r²SCAN run on PdAl₆ (P4/mmm) finished: density of electronic states g(E) within roughly 0.2 eV on either side of the Fermi level = 0.396 states/eV per atom
PBEsol run on Rh₂Mg₃ (P3̄m1), on the lattice of Rh2In3 finished: density of electronic states g(E) within roughly 0.2 eV on either side of the Fermi level = 0.443 states/eV per atom
revTPSS run on ZrTiGeSi3 (C2), +3.6% uniaxial strain along [001], other dimensions held finished: density of electronic states g(E) within roughly 0.2 eV on either side of the Fermi level = 0.379 states/eV per atom
r²SCAN run on InGaAl2Sb4 (P222), +3.38% shear strain between [010] and [100] finished: density of electronic states g(E) within roughly 0.2 eV on either side of the Fermi level = 0.346 states/eV per atom, E(ε) − E(0) = 2.885 meV atom⁻¹, tangential stress = 1.032 GPa
AM05 run on MgPd₃Cu₂ (P3̄m1), +1.5% biaxial strain in the (10-10) plane finished: density of electronic states g(E) within roughly 0.2 eV on either side of the Fermi level = 0.224 states/eV per atom
LDA run on MnFeGe (Pmmn), +2.4% biaxial strain in the (001) plane finished: density of electronic states g(E) within roughly 0.2 eV on either side of the Fermi level = 0.719 states/eV per atom, spin polarisation of the electronic states near the Fermi level = -21.71 %, largest atomic spin magnetic moment = 2.539 Bohr magnetons, MAE per atom (> 0 for easy axis) = -0.074 meV atom⁻¹, magnetocrystalline anisotropy constant K (K > 0 for an easy axis) = -0.957 MJ/m³, orbital moment m_orb of the most strongly magnetic element = 0.036 Bohr magnetons
PBEsol run on MnNiZn4Cd2 (P4/mmm) finished: density of electronic states g(E) within roughly 0.2 eV on either side of the Fermi level = 0.396 states/eV per atom, spin polarisation of the electronic states near the Fermi level = -13.89 %, largest atomic spin magnetic moment = 3.183 Bohr magnetons
WC run on TaW₂ (Fd3̄m) finished: density of electronic states g(E) within roughly 0.2 eV on either side of the Fermi level = 0.936 states/eV per atom